Simulation summary

Q: What does HSE06 ΔSCF on r²SCAN geometries give for the O atom (of those within 4 Å) whose 1s level changes most at an O vacancy (charge +2) in amorphous indium gallium oxide with an atomic In:Ga ratio of 2:1 (remark: not checked against measurements; a learned potential made the glass; without the cell's charged background, about 0.2 eV higher per unit of positive charge; some sites aren't minima in HSE06; some sites include a lasting rearrangement of the glass)?
A: The O 1s core-level binding energy shift relative to the O average in the defect-free film, averaged over the 6 sites bonded to 3 In and 1 Ga is 0.13 eV and the O 1s core-level binding energy shift relative to the O average in the defect-free film, averaged over the 4 sites bonded to 1 In and 2 Ga is 0.66 eV.

Task: estimate the HISS result for one N atom replacing one O atom in amorphous Ga-Zn oxide (Ga:Zn atomic ratio 1:1) (at an O site originally bonded to Ga at 1.85 Å, Ga at 1.89 Å, Zn at 2.12 Å, Zn at 2.25 Å, Fermi level at the conduction band minimum, against ½N2 and ½O2) (remark: a learned potential made the glass; not checked against measurements, and a related check on crystals missed; a single hole may be bound too weakly; one site in one model).
Answer: formation energy in charge state 0 4.90 eV